First-principles data

| Crystal | System | Method | Remark | Result |
|---|---|---|---|---|
| low-density a-InGaZnO$_4$ model with ρ = 5.24 g·cm⁻³ | O atom (neighbours In at 2.10 Å (which has 4 O), In at 2.12 Å (5 O), In at 2.16 Å (5 O); 2.36 Å from the defect) at interstitial H (charge 0; as H on metal; nearest metals In at 2.3 Å, Ga at 3.1 Å, In at 3.1 Å, Zn at 3.2 Å and In at 3.2 Å) | r2SCAN meta-GGA | a learned potential made the glass; this form is never the stable one in HSE06 | s-projected atomic spin population (PAW sphere) 0.003 electrons; p-projected spin density integrated over the atomic PAW sphere 0.061 electrons |
| In-Ga-Zn oxide (amorphous, 3:2:1 metal atomic ratio) | In atom (neighbours O at 2.11, 2.12, 2.13 and 2.23 Å; nearest metal Ga at 3.09 Å; 1.96 Å from the defect) with the most spin in its sphere at an O vacancy (charge +1; the missing O was bonded to 1 In, 2 Ga and 1 Zn; nearest metals In at 2.0 Å, Ga at 2.0 Å, Zn at 2.5 Å, Ga at 2.5 Å and Ga at 3.5 Å) | LAK on r2SCAN geometries | a learned potential made the glass; this form is never the stable one in HSE06 | s-projected atomic spin population (PAW sphere) 0.058 electrons; p-projected spin density integrated over the atomic PAW sphere 0.078 electrons; n$_d$↑ − n$_d$↓ in the atom's PAW sphere 0.009 electrons |
| amorphous In-Zn mixed oxide with a molar In-to-Zn ratio of 1:1 | In atom (neighbours O at 2.10, 2.12, 2.13 and 2.14 Å; nearest metal Zn at 3.22 Å; 2.0 Å from the defect) with the most spin in its sphere at an O vacancy (charge +1; the missing O was bonded to 2 In and 2 Zn; nearest metals Zn at 1.9 Å, In at 2.0 Å, In at 2.1 Å, Zn at 2.3 Å and Zn at 3.1 Å) | HSE06 on r2SCAN geometries | a learned potential made the glass; it may ionize in a larger cell; this form is never the stable one in HSE06 | s-projected atomic spin population (PAW sphere) 0.045 electrons; p-projected spin density integrated over the atomic PAW sphere 0.034 electrons; n$_d$↑ − n$_d$↓ in the atom's PAW sphere 0.011 electrons |
| amorphous Ga-Zn oxide (Ga:Zn = 1:1) | Zn atom (neighbours O at 1.87, 1.96, 2.01 and 2.07 Å; nearest metal Ga at 2.76 Å; 3.25 Å from the defect) at interstitial H (charge 0; as H on metal; nearest metals Zn at 1.8 Å, Zn at 1.9 Å, Zn at 3.0 Å, Ga at 3.2 Å and Zn at 3.3 Å) | LAK on r2SCAN geometries | a learned potential made the glass; the structure isn't a minimum in HSE06; this form is never the stable one in HSE06 | s-projected atomic spin population (PAW sphere) -0.001 electrons; p-projected spin density integrated over the atomic PAW sphere -0.001 electrons; n$_d$↑ − n$_d$↓ in the atom's PAW sphere 0.006 electrons |
| amorphous In-Ga-Zn oxide (In:Ga:Zn = 1:2:1) | Ga atom (neighbours O at 1.82, 1.88 and 1.92 Å; nearest metal Zn at 3.17 Å; 1.9 Å from the defect) with the most spin in its sphere at an O vacancy (charge +1; the missing O was bonded to 1 In, 1 Ga and 1 Zn; nearest metals Ga at 1.9 Å, Zn at 2.3 Å, In at 2.5 Å, Ga at 3.2 Å and Zn at 3.2 Å) | HSE06 on r2SCAN geometries | a learned potential made the glass; this form is never the stable one in HSE06 | s-projected atomic spin population (PAW sphere) 0.108 electrons; p-projected spin density integrated over the atomic PAW sphere 0.086 electrons; n$_d$↑ − n$_d$↓ in the atom's PAW sphere 0.010 electrons |
| In-Ga-Zn oxide (amorphous, 1:3:2 metal atomic ratio) | O atom (neighbours Ga at 1.84 Å (which has 4 O), Ga at 1.87 Å (3 O), Ga at 1.93 Å (5 O); 2.26 Å from the defect) at an O vacancy (charge +1; the missing O was bonded to 1 Ga and 3 Zn; nearest metals Zn at 1.4 Å, Ga at 1.6 Å, Ga at 3.2 Å, Zn at 3.2 Å and Ga at 3.6 Å) | LAK on r2SCAN geometries | a learned potential made the glass; this form is never the stable one in HSE06 | s-projected atomic spin population (PAW sphere) 0.005 electrons; p-projected spin density integrated over the atomic PAW sphere 0.063 electrons |
| Ga$_2$O$_3$ in the amorphous phase | Ga atom (neighbours O at 1.84, 1.84, 1.85 and 1.85 Å; nearest metal Ga at 3.00 Å; 4.59 Å from the defect) at an O vacancy (charge +1; the missing O was bonded to 3 Ga; nearest metals Ga at 1.7 Å, Ga at 1.8 Å, Ga at 2.1 Å, Ga at 3.1 Å and Ga at 3.1 Å) | HSE06 on r2SCAN geometries | a learned potential made the glass; this form is never the stable one in HSE06 | s-projected atomic spin population (PAW sphere) 0.006 electrons; p-projected spin density integrated over the atomic PAW sphere 0.004 electrons; n$_d$↑ − n$_d$↓ in the atom's PAW sphere 0.001 electrons |
| amorphous Ga-Zn mixed oxide with a molar Ga-to-Zn ratio of 5:1 | Zn atom (neighbours O at 1.89, 1.92 and 1.97 Å; nearest metal Ga at 2.91 Å; 2.0 Å from the defect) at an O vacancy holding one H (charge 0; as H on metal; the missing O was bonded to 2 Ga and 1 Zn; nearest metals Ga at 1.8 Å, Zn at 2.0 Å, Ga at 2.2 Å, Ga at 2.6 Å and Ga at 2.8 Å) | LAK on r2SCAN geometries | a learned potential made the glass; this form is never the stable one in HSE06 | s-projected atomic spin population (PAW sphere) 0.030 electrons; p-projected spin density integrated over the atomic PAW sphere 0.035 electrons; n$_d$↑ − n$_d$↓ in the atom's PAW sphere 0.010 electrons |